Compound, Symmetry, System, Theory, Remark, Result
orthorhombic Y4CuSn8, Pmm2, -, SG4, doubtful, density of states within about 0.4 eV of the Fermi level 0.375 states/eV per atom
orthorhombic Ta5VN10, Amm2, -, PBEsol, -, volume 12.3 Å³ per atom
orthorhombic ordered In0.25Ga0.75As0.5Sb0.5, Cmm2, "neutral antisite In on the Ga sublattice (site 2 of 2), 32-site supercell, all Δμ = 0 relative to the elemental phases", HSE06, doubtful: it includes the strain energy of another functional's geometry, defect formation energy 0.15 eV
tetragonal Ba2PdCuN, P4/mmm, "C atom occupying a N lattice site, substitution level 1/6", PBEsol, -, density of states within about 0.4 eV of the Fermi level 0.320 states/eV per atom
tetragonal Cs3Au2I, P4/mmm, -, PBEsol+D3, -, calculated widest gap near the Fermi level 1.543 eV; calculated gap between filled and empty levels 1.543 eV
KNa2VO4, -, "(100) film, about 14 Å thick (on the ordered crystal's own axes)", HSE12, -, calculated band gap 5.50 eV
perovskite ZnGeO3, Pnma, "(001)-oriented surface, film 10.0 angstroms in thickness", r²SCAN, -, ionization potential 7.31 eV
tetragonal Pt4Ag, I4/m, -, EAM (force field), -, volume 15.0 Å³ per atom